crystal, case, method, remark, (0/-1) charge transition level above the Ge VBM [eV]
H_i in the interfacial region of GeO2 on Ge(001), "0.3 Å into the amorphous GeO2 from interface 2, bonded to 1 O at charge +1, bonded to 1 O at charge -1", r2SCAN meta-GGA, "one site in one model; a metastable level in HSE06; includes a wider rearrangement of the stack; the H stays a proton, with its electrons on the stack's own atoms; the same calculation in HSE06 missed its lab check", 0.17